First-principles data

With r2SCAN on HSE06 geometries, we obtain for an Y-for-Hf substitution (YHf) in monoclinic hafnium(IV) oxide (charge 0, spin 1/2, about C1 symmetry, nucleus: Hf with 7 O at 2.04 to 2.22 Å, 2.14 Å from the atom with the most spin, mean of 2 alike) (remark: a lower, rearranged state exists; the isotropic part lacks core polarization) an A_iso(¹⁷⁷Hf) of -16.5 MHz and an axial part (A∥ − A_iso)/2 of the ¹⁷⁷Hf hyperfine tensor of -0.58 MHz.